First-principles data

According to HSE06, Al4BaSb2O12 (110) in No. 87 (terminated by a half layer of Ba over 3 O, from the bulk band edges) has an IP of 6.73 eV. According to r²SCAN+rVV10 with HSE06 band edges, Eu replacing Na (Eu_Na) in InTm2Na3Se6 in No. 12 (site 4g at 0 0.33 0) (remark: further charges may be stable) has a number of unpaired electrons per defect of charge +2 of 6, a number of unpaired electrons per defect of charge +1 of 7 and a number of unpaired electrons per defect of charge 0 of 8. At the r²SCAN+rVV10 with HSE06 band edges level, a Se vacancy (V_Se) in AuLaSrSe2S in No. 63 (remark: further charges may be stable) shows a PL FWHM (300 K, electron capture, initial charge +2) of 0.50 eV. At the HSE06 level, MnMg6S8 (100) in No. 225 (terminated by S over Mg4S2, from the bulk band edges) shows a conduction band minimum below the vacuum level of 4.66 eV. At the r²SCAN+rVV10 level, the random-alloy phase of Sn0.857Cr0.143Se2 in No. 164 shows an average magnitude of the local Cr spin moment (atomic spheres) of 2.84 Bohr magnetons. According to r²SCAN+rVV10, TbCsS2 (10-11) in No. 166 (terminated by a half layer of Cs over S, from the bulk band edges) (remark: 4f levels left out) has a conduction band minimum below the vacuum level of 1.84 eV. According to r²SCAN with HSE06 band edges, a tin-on-terbium antisite in Tb3CuSnS7 in P63 has an E_ZPL (electron capture, initial charge 0) of 1.79 eV, a dFC (electron capture, initial charge state 0) of 0.36 eV, an avg. phonon energy (e⁻ capture at q = 0) of 27 meV, a lower bound on the HR factor for electron capture at charge 0 of 13.1, a classical barrier for nonradiative electron capture in the 0 charge state of 1.43 eV and a photoluminescence peak energy for radiative recombination of a conduction-band electron with the defect in charge state 0 of 1.43 eV. At the r²SCAN level, a neutral P vacancy (V_P) in NiWP in No. 189 (site 2d at 1/3 2/3 0.5, P-rich) shows a ΔEf without atomic relaxation of 2.25 eV and a change in total magnetic moment of 0.0 Bohr magnetons. At the r²SCAN+rVV10 with HSE06 band edges level, a Hg vacancy (V_Hg) in HgMg2Se3 in No. 9 shows a trap level Et − Ev (−/2−) of 1.36 eV and a trap depth Ec − Et (−/2−) of 0.84 eV. According to r²SCAN, CrLa3N5 (112) in No. 140 (terminated by a half layer of La over N) has a scalar surface stress ½ Tr f (positive if tensile) of -0.6 N/m. At the r²SCAN level, the (11-20) surface of Sc6IrSb2 in P-62m (ending in 2 Sc over IrSb2) shows an E_vac − EF of 3.26 eV. According to r²SCAN, the (100) surface of tetragonal YOF in P4/nmm (ending in half a plane of YOF over YOF) has a surface LUMO depth below the bulk conduction band minimum of 0.83 eV and a scalar surface stress ½ Tr f (positive if tensile) of 1.4 N/m.